Crystal & Theory & B-P bond distance to the departing ligand in the reactant complex [Å] & Wiberg-Mayer bond order to the leaving group (total) & Relaxed bond force constant k$_{relaxed}$ for the bond that dissociates [N/m] & net Bader charge on the leaving group in the reactant [e] & Electronic dissociation energy to unrelaxed fragments [kJ/mol] \\
\hline
gas-phase reaction BMe3(PMe3) → BMe3 + PMe3 & PBE0-D3(BJ) & 1.961 & 0.84 & 147 & 0.15 & 183 \\